First-principles data

O vacancy containing two H atoms in an a-InGaZnO₄ model cooled at 270 K/ps, mean over sites | r²SCAN (remark: a learned potential made the glass; not checked against measurements) | lowest single-hop barrier (charge 0, H moves among the metals): 0.90 eV | lowest single-hop barrier (charge 0, from two H on metals to one H on metal and a hydroxyl): 1.27 eV